1. Au6Si in P4/mmm: LDA (remark: doubtful) DOS near EF (about ±0.2 eV) 0.326 states/eV per atom
2. orthorhombic intermetallic V5In in Cmmm, orthorhombic: LDA DOS near EF (about ±0.2 eV) 0.770 states/eV per atom